Calculated properties

According to HSE06 on r²SCAN geometries, an O atom (bonded to 1 In, 1 Ga and 1 Zn; 2.71 Å from the defect) at an O vacancy holding one H (charge +1; as H on metal; the missing O was bonded to 1 Ga and 2 Zn; nearest metals Zn at 2.1 Å, Ga at 2.2 Å, Zn at 2.5 Å, Zn at 3.3 Å and Ga at 3.8 Å) in low-density amorphous structure of InGaZnO4 at 5.53 grams per cubic centimetre (remark: such values missed their lab check; a learned potential made the glass; includes a lasting rearrangement of the glass) has a ¹⁷O QCC (C_Q) of 5.74 MHz. According to DFT (r2SCAN), an O atom (bonded to 3 In and 1 Zn at 2.04 to 2.13 Å) in In-Zn-O in the amorphous phase (In:Zn at. ratio 5:1) (quenched sample no. 1, free of defects) (remark: such values missed their lab check; a learned potential made the glass) has a ¹⁷O QCC (C_Q) of -3.00 MHz and a ηQ of 0.60.